DFT results

| formula | symmetry | case | theory | remark | result |
|---|---|---|---|---|---|
| AuSn | P6/mmm | - | HSE03 | doubtful: it relaxed to a cell whose proportions differ from the given one's by over 8% | near-Fermi-level density of states (DOS, window half-width ≈ 0.2 eV) 0.365 states/eV per atom |
| ordered In0.5Al0.5S | C2/c, No. 15 | lattice parameters set to InAlSe2 values | HSE06 | - | theoretical band gap 1.97 eV |
| RuLiZn2 | P4/mmm, No. 123 | - | vdW-DF3-opt1 | - | lowest zone-center optical phonon frequency (negative if imaginary) 110.7 cm^-1 |
| In2Al3AsSb4 | R3m | - | PBEsol | without LO-TO splitting | top zone-centre optical mode 321 cm^-1 |